{"compound": "unsupported (001) nanosheet comprising 8 cationic layers of t-ZrO2 (P42/nmc)", "system": "indexed on a 3.6 × 3.6 × 5.2 Å cell, with 2 × (O replaced by 2 F) on each face per 26 Å² cell", "method": "r²SCAN+rVV10", "remark": "not checked against measurements; the film left that phase as it relaxed, and what it became depends on the search", "average bond length of 2-fold coordinated surface F [Å]": 2.14, "mean Bader charge of 2-coordinate fluorine at the surface [e]": -0.74}